First-principles data

α-Al2O3, manganese on the aluminum site, charge +1, spin 3/2, about C3 symmetry, nucleus: Mn with 6 O at 1.87 to 1.92 Å, part of the defect and with the most spin by HSE06 (remark: transition-metal guests' couplings missed their lab check; the orbital term is left out, and may be large) -> ⁵⁵Mn principal hyperfine coupling constant of smallest magnitude -120 MHz, ⁵⁵Mn A-tensor principal component (middle by magnitude) -123 MHz, ⁵⁵Mn principal hyperfine coupling constant (largest in magnitude) -123 MHz, core-polarisation part of the ⁵⁵Mn Fermi contact term -252 MHz
GaN, arsenic on the nitrogen site next to manganese on the gallium site, charge +2, spin 1, about C3v symmetry, nucleus: Mn with 3 N at 1.80 to 1.81 Å and 1 As at 2.23 Å, part of the defect and with the most spin by HSE06 (remark: transition-metal guests' couplings missed their lab check; the orbital term is left out, and may be large) -> ⁵⁵Mn principal hyperfine coupling constant of smallest magnitude 41.8 MHz, ⁵⁵Mn A-tensor principal component (middle by magnitude) -91.8 MHz, ⁵⁵Mn principal hyperfine coupling constant (largest in magnitude) -91.8 MHz, core-polarisation part of the ⁵⁵Mn Fermi contact term -303 MHz